compound & case & theory & remark & result \\
\hline
gas-phase oxidative addition Ir(acac)(cod) + HCl → IrH(acac)(cod)Cl & acac: acetylacetonate, cod: 1,5-cyclooctadiene & ωB97X-D3(BJ) & - & Cl-H distance (broken bond, in the product) 2.67 Å; Cl-H Mayer bond order (broken bond, in the product) 0.00; Ir-Cl distance (new bond in the product) 2.35 Å; Ir-Cl Mayer bond order (new bond in the product) 0.82; Ir-H distance (new bond in the product) 1.56 Å; Ir-H Mayer bond order (new bond in the product) 0.85 \\
gas-phase reaction of Ru(C$_{6}$H$_{6}$) with HCl giving the oxidative-addition product RuH(C$_{6}$H$_{6}$)Cl & - & ωB97X-D3(BJ) & - & Cl-H distance (broken bond, in the product) 2.72 Å; Cl-H Mayer bond order (broken bond, in the product) 0.00; Ru-Cl distance (new bond in the product) 2.27 Å; Ru-Cl Mayer bond order (new bond in the product) 0.90; Ru-H distance (new bond in the product) 1.59 Å; Ru-H Mayer bond order (new bond in the product) 0.92 \\
transition state of the gas-phase oxidative addition IrCp(CO) + HCl → IrHCpCl(CO) & S = 1 pathway & ωB97X-D3(BJ) & - & Cl-H distance (breaking bond) 1.89 Å; Cl-H Mayer bond order (breaking bond) 0.25; Ir-Cl distance (forming bond) 2.89 Å; Ir-Cl Mayer bond order (forming bond) 0.35; Ir-H distance (forming bond) 1.64 Å; Ir-H Mayer bond order (forming bond) 0.69 \\
gas-phase reaction of Co(CO)$_{3}$ with HCl giving the oxidative-addition product CoHCl(CO)$_{3}$ & - & ωB97X-D3(BJ) & the path may end in a higher isomer of the product & Cl-H distance (broken bond, in the product) 3.66 Å; Cl-H Mayer bond order (broken bond, in the product) 0.02; Co-Cl distance (new bond in the product) 2.21 Å; Co-Cl Mayer bond order (new bond in the product) 0.90; Co-H distance (new bond in the product) 1.48 Å; Co-H Mayer bond order (new bond in the product) 0.80 \\